ZrCrSi (P4/nmm) was studied in r2SCAN, where its zz component of the Zr electric-field-gradient tensor in its principal axis system equals -1.41 ×10²¹ V/m², its (V_xx − V_yy)/V_zz at the Zr site equals 0.00, its magnitude of the Zr quadrupole coupling constant equals 6.02 MHz, its highest ν_NQR(Zr) equals 1.80 MHz, its zz component of the Cr electric-field-gradient tensor in its principal axis system equals 0.47 ×10²¹ V/m² and its (V_xx − V_yy)/V_zz at the Cr site equals 0.00.
Sr3Co2IrO9 (C2) was studied in r²SCAN+U, where its zz component of the Co electric-field-gradient tensor in its principal axis system equals 15.9 ×10²¹ V/m², its (V_xx − V_yy)/V_zz at the Co site equals 0.19, its magnitude of the Co quadrupole coupling constant equals 162 MHz and its highest ν_NQR(Co) equals 34.5 MHz.
LiGeSbTe3 (P3m1) was studied in r²SCAN+rVV10, where its zz component of the Li electric-field-gradient tensor in its principal axis system equals 0.00 ×10²¹ V/m², its zz component of the Ge electric-field-gradient tensor in its principal axis system equals -0.30 ×10²¹ V/m², its (V_xx − V_yy)/V_zz at the Ge site equals 0.00, its magnitude of the Ge quadrupole coupling constant equals 1.44 MHz, its highest ν_NQR(Ge) equals 0.240 MHz and its zz component of the Sb electric-field-gradient tensor in its principal axis system equals 2.78 ×10²¹ V/m².
Within r2SCAN, Mg6PdIn2 (P-62m) is found to have a zz component of the Pd electric-field-gradient tensor in its principal axis system of 1.66 ×10²¹ V/m², a (V_xx − V_yy)/V_zz at the Pd site of 0.00, a magnitude of the Pd quadrupole coupling constant of 26.5 MHz, a highest ν_NQR(Pd) of 7.95 MHz, a zz component of the In electric-field-gradient tensor in its principal axis system of 12.4 ×10²¹ V/m² and a (V_xx − V_yy)/V_zz at the In site of 0.00.